DFT results

In2GaSb3 (Pm), Sn substituting for Sb (site 2 of 6), 1 in 12 by r2SCAN (remark: doubtful) → substitution energy 0.81 eV
zinc-blende GaSb (F-43m), Cd substituting for Ga, 1 in 16 by PBE+D3(BJ) (remark: doubtful: it includes the strain energy of another functional's geometry) → substitution energy 0.57 eV
Mg2HgS2Se (P3m1), substitutional antimony on the selenium site, 1/4 substitution by RPBE (remark: doubtful: it includes the strain energy of another functional's geometry) → substitution energy 1.69 eV
ordered BiGa0.5Al0.5O3 (R3), substitutional tin on the bismuth site (site 1 of 2), 1/8 substitution by MACE-MPA-0+D3(BJ) (machine-learned potential) → substitution energy 0.43 eV
Hf8C5 (R-3m), substitutional zirconium on the hafnium site (3-fold site), 1/16 substitution by r2SCAN → substitution energy 0.04 eV
pyrochlore lanthanum dititanate, substitutional vanadium on the titanium site, 1/8 substitution by r2SCAN → substitution energy 2.45 eV
Hf2ZrNbN4 (Cmmm), substitutional chlorine on the nitrogen site (next to 4 Hf, 1 Nb and 1 Zr), 1/16 substitution by PBEsol (remark: doubtful) → substitution energy 4.57 eV
LiTi3S6 (P-3m1), substitutional lead on the titanium site (site 2 of 2), 1/9 substitution by PET-OMat-S (machine-learned potential) (remark: doubtful: it includes the strain energy of another functional's geometry) → substitution energy 4.65 eV
silver sulfide (Cmcm), substitutional antimony on the sulfur site, 1/8 substitution by PBE → substitution energy 1.20 eV
D019 trititanium aluminide, substitutional hafnium on the titanium site, -2.25% biaxial strain in the (0001) plane, 1/18 doping by LDA (remark: doubtful: it includes the strain energy of another functional's geometry) → substitution energy 0.28 eV
SnSi5C6 (Cm), substitutional aluminum on the tin site, 1/4 substitution by PBE+D3(BJ) (remark: doubtful: it includes the strain energy of another functional's geometry) → substitution energy -0.81 eV
InAl3C3 (P-6m2), substitutional arsenic on the carbon site (4-fold site), 1/12 substitution by LDA (remark: doubtful: it includes the strain energy of another functional's geometry) → substitution energy -1.26 eV
Ga2NP (P3m1), Si substituting for N (site 1 of 2), 1 in 8 by MACE-MPA-0 (machine-learned potential) → substitution energy 1.35 eV
Mo3CrN4 (P-3m1), V substituting for Cr, 1 in 4 by PBEsol (remark: doubtful) → substitution energy -1.34 eV
rock-salt lead sulfide, substitutional arsenic on the sulfur site, 1/16 substitution by PBE → substitution energy 1.69 eV
CuZnAl4 (I422), substitutional cadmium on the copper site, 1/4 substitution by PET-OMat-S (machine-learned potential) → substitution energy 1.46 eV
Sn2Ge3Si7 (P3m1), substitutional antimony on the tin site (next to 4 Si), 1/6 substitution by PBEsol → substitution energy 0.47 eV
ordered Ga0.25Al0.75P0.75As0.25 (Pmm2), substitutional cadmium on the gallium site, 1/4 substitution by PBEsol+D3(BJ) (remark: doubtful: it includes the strain energy of another functional's geometry) → substitution energy 1.71 eV
ordered HfSe1.75Te0.25 (Pm), substitutional bromine on the selenium site (site 4 of 7), 1/14 substitution by MACE-MPA-0+D3(BJ) (machine-learned potential) → substitution energy -0.25 eV
SiCO4 (C2221), Al substituting for C, 1 in 4 by PBE (remark: doubtful: it includes the strain energy of another functional's geometry) → substitution energy -3.22 eV
ZnSnO3 (R32), Al substituting for Sn, 1 in 8 by PBE (remark: doubtful) → substitution energy -1.50 eV
Mg4S3Te (Pm), Sb substituting for Te (site 2 of 2), 1 in 4 by r2SCAN+D3(BJ)-ATM (remark: doubtful: it includes the strain energy of another functional's geometry) → substitution energy 2.33 eV
SrSi2 (P4332), Bi substituting for Si, 1 in 16 by PBE (remark: doubtful: it includes the strain energy of another functional's geometry) → substitution energy 0.77 eV
altaite (lead telluride), substitutional selenium on the tellurium site, 1/16 substitution by PBEsol → substitution energy -0.20 eV